Computed values

- RbAg2NbS4 (C2, no. 5): r2SCAN meta-GGA density 3.79 g/cm³, energy above competing phases 35 meV/atom, cohesive energy 3.94 eV/atom
- Na2CoO3 (Cmc21, no. 36): HSE06 hybrid DFT largest atomic moment 3.01 μB, magnetisation 0.00 T, lead of parallel spins over the best other order -182 meV per magnetic atom
- RbPF6 (R-3): r2SCAN meta-GGA centre of the filled Rb p states -6.15 eV
- CeMgW2B8 (Amm2): r2SCAN meta-GGA energy of formation -0.37 eV/atom
- TlAs3O8 (P-3, no. 147): r²SCANh net moment 0.00 μB/atom
- NbMo3Mn3 (P-6m2, no. 187): r²SCAN+rVV10 density 8.94 g/cm³, energy above competing phases 105 meV/atom, cohesive energy 4.97 eV/atom, states at Fermi level 0.64 per eV per atom
- Ge3As2Te3 (R3m, no. 160): r²SCAN+D4 density 5.95 g/cm³, states at Fermi level 0.031 per eV per atom
- LiU3O8 (Amm2, no. 38): r2SCAN meta-GGA energy of formation -3.38 eV/atom
- Cu2BeS2 (I-42d, no. 122): HSE06 hybrid DFT calculated band gap 0.96 eV
- MgNiMn2F8 (Immm, no. 71): DFT (PBE) net moment 0.67 μB/atom
- CdCrO4 (Cmcm): DFT (PBE) calculated band gap 2.19 eV
- K2SrSn4 (I4/mcm, no. 140): r2SCAN meta-GGA volume 38.0 Å³/atom